Computed values

Task: estimate the GGA-PBE result for monoclinic hafnium(IV) oxide (remark: doubtful: it includes the strain energy of another functional's geometry).
Answer: energy relative to the fluorite phase -82.28 meV atom⁻¹

Q: What does rSCAN give for ZrO2 (P42/nmc) (remark: doubtful: it includes the strain energy of another functional's geometry)?
A: The energy relative to the fluorite phase is -33.73 meV atom⁻¹.

Q: What does GGA-PBE give for tetragonal ceric oxide (I41/amd)?
A: The energy relative to the fluorite phase is 168.8 meV atom⁻¹.

Task: estimate the GGA-PBEsol result for tetragonal thorium(IV) oxide (P42/mnm).
Answer: energy relative to the fluorite phase 240.6 meV atom⁻¹